Computed values

At the r2SCAN+D4 level, the (101) surface of Ca3Al2O6 [I4/mmm] (7.2 Å film) shows an ionization potential of 5.28 eV.
At the DFT-HSE06 level, a neutral N vacancy (site 2 of 2) in Al2NP [P3m1] (32-atom cell) (remark: doubtful) shows a total magnetic moment per cell of 0.500 μB and a maximum atom-resolved spin moment of 0.033 μB.